Calculated properties

Within DFT (r2SCAN), Ga$_3$ZnCu$_4$La$_2$ in P-4m2, #115 is found to have an average Bader volume of La of 22.0 Å³, an average Bader volume of Cu of 16.8 Å³, an average Bader volume of Zn of 16.4 Å³ and an average Bader volume of Ga of 18.3 Å³.

CsCl-type nickel monosilicide was studied in DFT (r2SCAN), where its volume-normalised absorption cross-section of a small spherical particle in water over 400–700 nm equals 20 μm²/μm³ and its volume-normalised absorption cross-section of a small spherical particle in water over 700–1350 nm equals 3.2 μm²/μm³.

Mn$_6$SrO$_{11}$ in Cmc2$_1$, #36 was studied in r2SCAN+U, where its electron density-of-states effective mass equals 5.8 m₀, its N$_c$ at room temperature equals 3.5e+20 cm⁻³, its energy of the next same-spin conduction band above the lowest conduction band equals 0.18 eV, its effective mass of a hole (m*$_h$) equals 4.6 m₀, its hole DOS mass m$_{dh}$ equals 4.5 m₀ and its effective density of states in the valence band at room temperature equals 2.4e+20 cm⁻³.

Pt$_2$PdYGe$_2$ in P-3m1, #164 was studied in DFT (r2SCAN), where its occupation n_4d per Y atom equals 2.0, its occupied Y 4d band center relative to the Fermi level equals -2.98 eV, its occupation n_4d per Pd atom equals 9.3, its occupied Pd 4d band center relative to the Fermi level equals -3.40 eV, its occupation n_5d per Pt atom equals 9.0 and its occupied Pt 5d band center relative to the Fermi level equals -4.10 eV.